crystal  system  theory  remark  thermochemical threshold Eth(0 K) [eV]
dissociative attachment of a free electron to TaF2(OH) (gas phase, products TaF(OH)⁻ and F)  -  CCSD(T)//ωB97X-D3(BJ)  not checked against measurements; a ground state's spin is unsure  5.57
gas-phase electron-impact dissociative ionization e + BClBr2 → BClBr⁺ + Br + 2e  -  PBE0-D3(BJ)//ωB97X-D3(BJ)  not checked against measurements  11.53
gas-phase dissociative ionization e⁻ + GeMe(vinyl) → GeMe⁺ + C2H3 + 2 e⁻  -  PBE0-D3(BJ)//ωB97X-D3(BJ)  not checked against measurements  10.14
gas-phase dissociative ionization e⁻ + CH2NHMe → CH2=NH + CH3⁺ + 2 e⁻  parent molecule: methylaminomethyl radical  ωB97M-V//ωB97X-D3(BJ)  not checked against measurements  10.62
gas-phase ion-pair formation e⁻ + Mo(MeCp)(CO)2 → Mo(CO)2⁺ + MeCp⁻ + e⁻  -  PBE0-D3(BJ)//ωB97X-D3(BJ)  not checked against measurements  9.80
reaction GeH2(CO)(g) + e⁻ → GeH(CO)(g) + H⁻(g)  -  ωB97M-V//ωB97X-D3(BJ)  not checked against measurements  1.97
gas-phase electron-impact dissociative ionization e + GaH2(NH2) → GaH(NH2)⁺ + H + 2e  -  CCSD(T)//ωB97X-D3(BJ)  not checked against measurements  10.32
gas-phase reaction e + BHBr → BH + Br⁺ + 2e  -  PBE0-D3(BJ)//ωB97X-D3(BJ)  not checked against measurements  15.75